Calculated properties

With DFT-HSE06, we obtain for Rh replacing Ir (Rh_Ir) in monoclinic Ca2La2Ir in P2/m, monoclinic (1 of 6 replaced) a substitution energy of 0.0 eV.